Calculated properties

Na3TaF8 (space group C2/c, monoclinic) by r²SCAN -> one-dimensional r.m.s. amplitude of vibration of sodium atoms at 298 K 0.136 Å, one-dimensional r.m.s. amplitude of vibration of tantalum atoms at 298 K 0.088 Å, one-dimensional r.m.s. amplitude of vibration of fluorine atoms at 298 K 0.134 Å